DFT results

molybdenum disilicide (I4/mmm), decohesion at a (001) layer of indium atoms substituting for silicon, C11b-type structure, In coverage 2.44 nm⁻² (1 per 4 in-plane primitive cells), neutral supercell, cut across a 1.33 Å interplanar gap, both faces Si-terminated by PBEsol on rescaled r²SCAN geometries (remark: not checked against measurements; may be of another magnetic state) => change in the rigid work of separation per In atom (from the pure crystal's) -1.65 eV, peak traction (in rigid separation, estimated at r2SCAN's peak opening) 30.7 GPa, relative change in the peak traction (from the pure crystal's, estimated at r2SCAN's peak opening) -14.4 %